Calculated properties

When the etch step (*O)2SiF2 + SF4(g) → (*O)SiF3 + *OSF3 (SF4 breaking the Si-O back bond; once the site has reacted with 1 HF) on amorphous SiO2 with 4.1 OH per nm² (at the Si that starts bonded to F at 1.57, F at 1.58, O at 1.59 and O at 1.61 Å, whose 1.61 Å bond breaks, 1.45 nm² cell) is calculated with HSE06-D3(BJ)//r2SCAN+rVV10 (remark: one patch of a glass that a learned potential made; one site of one small amorphous model; the surface is metastable, as it has a lower form), the theoretical thin-slab energy gap before the reaction step, taking surface states into account is 7.41 eV, the highest occupied level of the slab relative to the vacuum level before reaction is -8.98 eV, the E$_{LUMO}$ − E$_{vac}$ of the slab before reaction is -1.57 eV and the theoretical gap between the highest occupied and lowest unoccupied levels of the thin slab with adsorbed products, including surface states is 6.70 eV.